DFT results

Ta4N5 (space group I4/m, #87), yttrium hopping between interstitial positions / r²SCAN / yttrium Bader net charge in the minimum-energy state: 1.70 e / magnetic moment of Y in the lowest-energy state: 0 μ_B / ground-state relaxation volume: 12.5 Å³ / minimum Y-N distance in the ground state: 2.27 Å
GaN (gallium nitride), fluorine interstitial defect complexed with a gallium vacancy defect, total magnetization (μB): 1 for q = +1, 2 for q = 0 / HSE (remark: the spin is unsure; may be a broken-symmetry spin state; the same atoms are lower as another defect) / charge-state transition level (+1/0) referenced to the VBM: 1.10 eV / charge-state transition level (+1/0) under the CBM: 2.12 eV
LuAl3 (space group Pm-3m, #221), one extra Cl atom, on an Al site, having kicked out the Al atom / GGA-PBEsol (remark: not checked against measurements; a host atom left its site as it relaxed; may not be converged with the cell's size) / relative formation energy of Cl (most stable site = 0) under extreme Al-rich conditions, at which a native defect forms at no energy cost: 1.74 eV / relative formation energy of Cl (most stable site = 0) under extreme Lu-rich conditions, at which a native defect forms at no energy cost: 1.93 eV / E_f − E_f,min for Cl sites at mid-range chemical potentials: 1.47 eV
H2O2* → 2 OH* on Cl-precovered Rh(111) (6.0 Cl/nm²), 1.01 nm² surface supercell / optB88-vdW//rev-vdW-DF2 (remark: the same calculation in rev-vdW-DF2 missed its lab check on clean surfaces' barriers; the saddle has no imaginary mode on a rigid slab; any barrier to entering the layer is left out; the saddle is mainly another motion than the bond's breaking) / E_a,app (from the gas-phase reactant): -0.66 eV
HfZrO4 (space group Pc), W on Hf's site next to a vacancy of O, an ordered alloy, in its lowest form at each charge / r²SCAN (remark: the supercell may bias an open shell's anisotropy; not checked against measurements) / change in formation energy per unit tensile biaxial strain in the (001) plane for charge state +3 with the Fermi level at the valence band maximum: -38 meV/% / strain derivative of the defect formation energy under uniaxial tension along [100], charge state +3, Fermi level at the VBM: -69 meV/%
ZnO (zinc oxide), lithium dopant on a zinc site complexed with an aluminum dopant on a zinc site, charge 0, Cs symmetry, local vibrational mode: the 3rd highest of 10, mainly a stretch of O-Al / RPBE at r2SCAN's lattice (remark: its lab check passed, but had no case like this) / vibrational frequency in the harmonic approximation: 667 cm⁻¹
nitrided 4H-SiC/SiO2 stack with (0001) and (000-1) interfaces, O atom (bonded to 1 H at 0.97 Å and 2 Si at 1.77 to 1.80 Å; bonded to the added H; 0.9 Å into the amorphous SiO2 from the interface at the Si face (0001) of 4H-SiC) at interstitial H (charge +1; 1.4 Å into the amorphous SiO2 from the interface at the Si face (0001) of 4H-SiC) in a stack / HSE06 ΔSCF (remark: atoms' shifts narrowly missed their lab check; one small model of the interface) / O 1s core-level shift (CLS) referenced to the same atom in the defect-free cell: 3.70 eV
CaF2 (space group Fm-3m), interstitial Co / r²SCAN / shortest Co–F separation, defect charge +3: 2.04 Å / shortest Co–F separation, defect charge +2: 2.17 Å / shortest Co–F separation, defect charge +1: 2.22 Å / shortest Co–F separation, defect charge 0: 2.43 Å / shortest Co–F separation, defect charge -1: 2.02 Å / shortest Co–F separation, defect charge -2: 2.01 Å